crystal; symmetry; theory; result
BiRuTh; F-43m, #216; r2SCAN+rVV10; "largest atomic magnetic moment 0.34 Bohr magnetons; magnetisation μ_0M 0.11 T; absolute value of the spin polarization at E_F 49 %; energetic preference for ferromagnetism over the lowest-lying alternative ordering 11 meV per magnetic atom"
InCdPt; R-3m, #166; DFT (PBE); magnetic moment per atom 0.00 μB per atom